formula & space group & case & theory & remark & highest optical phonon frequency at Γ [1/cm] \\
\hline
tetragonal perovskite SrRuO3 & I4/mcm, no. 140 & - & PET-OMat-S (machine-learned potential) & without LO-TO splitting & 627 \\
Ba2AgAs & Fm-3m, no. 225 & - & MACE-MPA-0 (machine-learned potential) & without LO-TO splitting & 97 \\
Zn2AlNO2 & Cmc21, no. 36 & - & r2SCAN & without LO-TO splitting & 783 \\
Sn5Se4Te & I4/mmm & - & PET-MAD-S 1.6 (machine-learned potential) & without LO-TO splitting & 141 \\
CoRh7 & Fm-3m & - & HISS & not the ground state; without LO-TO splitting & 256 \\
RbCl2F & P4/mmm, no. 123 & uniaxial [100] strain of +0.5% & r2SCAN & without LO-TO splitting & 446 \\
MgIr2Ga & P4/mmm, no. 123 & under biaxial strain of -0.75% in the (100) plane & r2SCAN & without LO-TO splitting & 367 \\
AlB2-type ZrB2 & - & uniaxial [1-100] strain of -2.4% & PBEsol & without LO-TO splitting & 855 \\
Ca2Rh3As & R-3m, no. 166 & - & PET-OMAD-S (machine-learned potential) & without LO-TO splitting & 278 \\
FePt2Cd & P4/mmm, no. 123 & - & HSE06 & without LO-TO splitting & 238 \\
CaSn2S3 & I4/mmm, no. 139 & - & LDA & without LO-TO splitting & 229 \\
TaWN & P4/nmm, no. 129 & - & PET-OMAD-S (machine-learned potential) & without LO-TO splitting & 615 \\
GaAl4N2As3 & R3m, no. 160 & under biaxial strain of +1.5% in the (0001) plane & r2SCAN & without LO-TO splitting & 720 \\
ordered Ge0.75Sn0.25O2 & Pmmm, no. 47 & - & PBEsol & without LO-TO splitting & 836 \\
Pb3SnO6 & R-3, no. 148 & - & PBEsol & without LO-TO splitting & 636 \\
LaYCN2O2 & P3m1, no. 156 & external pressure of 10 GPa & r2SCAN & without LO-TO splitting & 2179 \\